DFT (PBEsol) predicts that the band of the rock of CH3 bonded to Si (the 3rd highest in wavenumber of 3 such; one mode per cell) at the reacting site before the step O-SiMe3* + Al2Me6 → O-Al2Me5* + SiMe4 (earlier: SiMe3(NMe2) binds at O-H and loses NMe2 as HNMe2) on α-cristobalite SiO2(101) surface with 4.9 single silanol groups per nm² (1.6 nm² per periodic cell) (remark: not checked against measurements; rough, from few k-points) has an IR band intensity per simulation cell (sum over both field directions parallel to the surface) of 860 km/mol.
r²SCAN+rVV10 predicts that the band of the umbrella of CH3 bonded to Ge (one mode per cell) at the reacting site before the step CH3* + H* → CH4(g) (at two bonded surface atoms (Ge-CH3 and Ge-H)) on otherwise H-covered Si(110) (1.3 nm² cell) (remark: not checked against measurements) has an IR intensity per cell with the field normal to the surface of 1.4 km/mol.